Computed values

We ran r²SCAN on ZnHgCdSnS4 (space group Pm) and found that its electron effective mass is 0.57 m0.